According to transition-state theory on optB88-vdW//r²SCAN+rVV10, the reaction Ru(chd)(CO)3 → Ru(chd)(CO)2* + CO* (Ru(chd)(CO)3 = tricarbonyl(1,3-cyclohexadiene)ruthenium) at a full inhibitor layer of bis(dimethylamino)dimethylsilane (bound by SiMe2(NMe2)2 → SiC6H17N2* + ½ H2; 1.9 per nm²), less one molecule per cell, on bare Ru(0001) (1.57 nm² cell, gas at 10 Pa) (remark: not checked against measurements; an unconfirmed saddle; the product can fall back, so it assumes a further step that takes 1 s; with estimated vibrations) has a log10 of the net rate per site in s⁻¹, ignoring competing reactions (150 °C) of 3.7, a log10 of the net rate per site in s⁻¹, ignoring competing reactions (250 °C) of 3.3 and a log10 of the net rate per site in s⁻¹, ignoring competing reactions (350 °C) of 3.1. According to LAK on r²SCAN geometries, an O atom (bonded to 1 In and 3 Zn; 3.25 Å from the defect) at interstitial H (charge +1; as a hydroxyl; nearest metals In at 2.6 Å, In at 2.6 Å, Zn at 2.8 Å, In at 2.8 Å and Zn at 3.0 Å) in amorphous InGaZnO4 of low density (4.75 g/cm³) (remark: such values missed their lab check; a learned potential made the glass) has a quadrupole coupling C_Q of ¹⁷O of 1.53 MHz. According to DFT (PBEsol), diffusion of Ir-site Sn via Ir vacancies in iridium (path: the lowest for long-range travel) (remark: this method missed its lab check) has a migration volume (positive if pressure raises the barrier) of 3.1 Å³, a slope of the migration barrier with tensile biaxial strain in the (111) plane (minimum over orientations) of -148 meV/%, a slope of the migration barrier with tensile biaxial strain in the (111) plane (maximum over orientations) of -91 meV/%, a slope of the migration barrier with tensile strain under uniaxial stress along [100] (minimum over orientations) of -176 meV/% and a slope of the migration barrier with tensile strain under uniaxial stress along [100] (maximum over orientations) of 39 meV/%. At the r²SCAN+rVV10 in VASP level, a 4-atom tin nucleus on the surface of monolayer MoS2 (lowest form found, unreacted with the surface) (remark: this method missed its lab check) shows a binding energy per atom against free atoms (positive if bound) of 2.49 eV.